Formula & System & Theory & Remark & Initial-state part of the Co 2p3/2 shift (relative to Co bonded to 7 C in gaseous CoCp(CO)2) [eV] \\
\hline
pristine MgO (100) facet & Co atom (bonded to 7 C) of intact adsorbed CoCp(CO)2, areal coverage of 0.71 per square nanometer & r2SCAN ΔSCF on r2SCAN+rVV10 geometries & not checked against measurements; less sure for a transition metal in a compound & 0.70 \\